DFT results

compound & symmetry & system & theory & remark & electron affinity χ [eV] \\
\hline
rhombohedral Rb2CdSnCl6 & R-3 & (10-10) face, 4.4 Å slab & r2SCAN meta-GGA & - & 2.21 \\
tetragonal LiGaO2 & I-42d & (110) face, 6.3 Å slab & DFT (PBEsol) & - & 3.62 \\
monoclinic SnGeBi2Se5 & Cm & (010) face, 5.8 Å slab & HISS+SOC & - & 3.93 \\
monoclinic ThSe2Cl2 & C2/m & 2D slab, 1 layer thick & MGGAC & - & 3.93 \\
trigonal SrAg2SeTe & P3m1 & (11-20) face, 4.5 Å slab & DFT (PBEsol) & - & 3.06 \\
rhombohedral Mg2Pb3S4Se & R-3m & (11-20) face, 6.0 Å slab & HSE06 hybrid DFT & - & 4.17 \\
rhombohedral Li4BaAs2 & R-3m & (10-11) face, 11.4 Å slab & rev-vdW-DF2 & - & 2.27 \\
orthorhombic HfGeO4 & Cmmm & (010) face, 9.9 Å slab & HSE06@PBE & - & 5.49 \\
orthorhombic MgSeO3 & Pnma & (100) face, 5.9 Å slab & TASK & - & 2.09 \\
trigonal MgCd2Se2Te & P3m1 & (11-20) face, 4.4 Å slab & rMS-RPBEl & - & 3.13 \\
ordered GaSe0.5S0.5 & - & 2D slab & sX-LDA & - & 3.98 \\
MgCdZnSe3 & P3m1 & (11-20) surface, 10.4 Å film & HSE06 hybrid DFT & - & 3.67 \\
tetragonal ordered Cd0.8Zn0.2Te & I-4 & (100) face, 20.2 Å slab & DFT (PBEsol) & - & 4.35 \\
monoclinic RbO2F2 & C2/m & (010) face, 8.8 Å slab & DFT (PBEsol) & - & 5.28 \\
triclinic H3CdSI3 & P1 & 2D slab, 1 layer thick & DFT-LDA & doubtful & 3.19 \\
tetragonal Pb5SSe2Te2 & I4mm & (100) face, 9.3 Å slab & HISS & - & 3.63 \\